## tetragonal Pb2Mg2Ba (P4/nmm, tetragonal), after r2SCAN structural relaxation
DFT (r2SCAN) results
ρλ along the a axis at constant λ: 21.0 ×10⁻¹⁶ Ω m²
c-axis ρ₀λ figure of merit in the constant-mean-free-path approximation: 460 ×10⁻¹⁶ Ω m²
resistivity × mean free path (constant MFP, based on direction-averaged conductivity): 30.8 ×10⁻¹⁶ Ω m²

## clean Cu(111), reaction benzotriazole → C6H4N3* + H* (by C-H scission), 0.88 nm² surface unit cell
rev-vdW-DF2//r2SCAN+rVV10 results
remark: r2SCAN+rVV10 missed its lab check on barriers
reaction barrier from the adsorbed state: 1.18 eV
saddle-point energy relative to the isolated reactants: 0.39 eV

## β-Ga2O3 (C2/m) with Zr on 4.17% of the Ga sites (1.6×10²¹ cm⁻³), periodic array of neutral dopants, site beside 6 O, at the undoped r2SCAN lattice, site symmetry m, no spin-orbit coupling
DFT (r2SCAN) results
remark: not checked against measurements
ΔEV on doping (host-core aligned): -0.068 eV
Bloch spectral weight of the VB edge: 94 %
VBM weight on Zr: 0.0 %
shift of the conduction band minimum on doping, referenced to the host atomic cores: 0.063 eV
spectral weight retained by the conduction band edge: 95 %
Zr character of the CBM: 0.9 %

## gas-phase dissociative electron attachment e⁻ + Al(iPr)Cl → Al(iPr) + Cl⁻
ωB97M-V//ωB97X-D3(BJ) results
remark: not checked against measurements
thermodynamic threshold (T = 0 K): 0.02 eV

## substitutional nitrogen at the oxygen site in a monoclinic HfO2(010) capacitor with two Mo(110) electrodes and 5.6 extra oxygen atoms per nm², within the monoclinic HfO2 layer, d = 4.5 Å from the electrode's outermost plane, interface 1, 3 Hf neighbours, 9.4×10¹³ cm^-2
LAK results
remark: one site in one model; only its sign was checked against measurements
ΔΦe, positive for increasing effective work function: 0.36 eV

## H2O2 adsorbed on bare C54-TiSi2(001), coverage 0.64 per nm², reacted: split into OH (on Ti) and OH (on Si and Ti), 1 O-O bond opened
rev-vdW-DF2 results
remark: not checked against measurements; the thin slab distorts; the surface is metastable, as it has a lower form; other products may be lower
energy of reactive adsorption from the gas phase, negative for exothermic adsorption: -6.27 eV

## OH-terminated amorphous TiO2 (4.1 OH nm⁻²), reaction Ru(tmm)(CO)3 → Ru(tmm)(CO)2* + CO (Ru(tmm)(CO)3 = tricarbonyl(trimethylenemethane)ruthenium) at a full inhibitor layer of trimethoxy(propyl)silane (bound by Si(nPr)(OMe)3 + H* → SiC5H13O2* + CH4O; 2.0 per nm²), less one molecule per cell,, A = 1.46 nm², P = 10 Pa
transition-state theory on optB88-vdW//r2SCAN+rVV10 results
remark: not checked against measurements; an unconfirmed saddle; one patch of a glass that a learned potential made; with estimated vibrations
log10 of the rate constant from the adsorbed state in s⁻¹ at 250 °C: -6.8

## otherwise H-covered Si(001)-(2×1) with SB steps (rebonded), reaction CH3* + H* → CH4(g) (recombinative desorption) at two neighbouring rebonded atoms at a step's foot (Si-CH3 and Si-H), surface cell area 4.73 nm²
transition-state theory on HSE06-D3(BJ)//r2SCAN+rVV10 results
remark: r2SCAN+rVV10 missed its lab check on barriers; a state with two lone dangling bonds may have a lower, spin-polarized form
log10(k/s⁻¹) at 400 °C: -9.1
log10(k/s⁻¹) at 600 °C: -4.0
log10(k/s⁻¹) at 800 °C: -0.7
log10(k/s⁻¹) at 1000 °C: 1.5

## bare TiN(100), reaction [C2H3O2]* + MoF6 → F* + [C2H3O2]MoF5* at a full inhibitor layer of acetic acid (bound by AcOH → C2H3O2* + ½ H2; 5.6 per nm²), 1.78 nm² cell, gas at 10 Pa
transition-state theory on r2SCAN+rVV10 results
remark: not checked against measurements; each molecule is taken to wait as the bound ion; from a constrained structure, not a true saddle; the adsorbed precursor is ionized, so this holds only at about one per cell; with estimated vibrations
log10 of the frequency factor for reaction of the adsorbed molecule in s⁻¹ at 400 °C: 11.8
log10 of the rate constant from the adsorbed state in s⁻¹ at 400 °C: 7.1

## cubic Y2O3, In substitutional on Y, substitutional site 8a, coordination number 6 with O ligands, mean bond length at the site 2.28 Å
DFT (r2SCAN) results
closest indium–oxygen distance, charge state 0: 2.23 Å
displacement of In from the lattice site in charge state 0: 0.00 Å
closest indium–oxygen distance, charge state -2: 2.60 Å
displacement of In from the lattice site in charge state -2: 0.31 Å

## gaseous Htfac, name: trifluoroacetylacetone (enol)
ωB97X-D3(BJ) results
energy of zero-point vibrations: 2.747 eV

## Ru(0001) slab with an ordered (2×2) overlayer of O adatoms in threefold hcp positions (¼ monolayer), Cl atom (bonded to Ru of the surface) of reacted SOCl2 (split into OS (on Ru) and 2 × Cl (on Ru)), surface coverage 0.99 nm⁻²
PBEsol ΔSCF on r2SCAN+rVV10 geometries results
remark: not checked against measurements; other products may be lower
Cl 2p3/2 BE shift (after adding the work function of the surface without adsorbates, reference: Cl attached to S in SOCl2 vapor): -3.97 eV

## hexagonal ZnO (P63mc) in which Ge substitutes for 1.39% of the Zn (dopant concentration 5.9×10²⁰ cm⁻³), without spin-orbit coupling, periodic arrangement of neutral dopant atoms, undoped bulk r2SCAN cell dimensions
DFT (r2SCAN) results
remark: the same calculation in HSE06 missed its lab check
Burstein–Moss shift of the undoped host at the same electron concentration in the rigid-band approximation: 1.353 eV
electron optical mass (pristine host, rigid-band model, same carrier concentration): 0.470 m₀
unscreened ħω_p (undoped host, rigid bands, same electron concentration): 1.86 eV

## gas-phase electron-impact dissociative ionization e + ScCl2I → ScClI⁺ + Cl + 2e
r2SCAN-D4//ωB97X-D3(BJ) results
remark: not checked against measurements
thermodynamic threshold (T = 0 K): 12.09 eV

## gaseous WCl5(AsH3), name: (arsine)pentachlorotungsten
ωB97M-V//ωB97X-D3(BJ) results
W 5d weight in the excess-electron MO of the relaxed anion: 66 %
Cl 3p weight in the excess-electron MO of the relaxed anion: 30 %
RMS orbital radius of the additional electron in the relaxed negative ion: 1.8 Å

## gas-phase negative ion formation via e⁻ + GeH2(AsH3) → GeH(AsH3) + H⁻
r2SCAN-D4//ωB97X-D3(BJ) results
remark: not checked against measurements
thermodynamic threshold (T = 0 K): 2.16 eV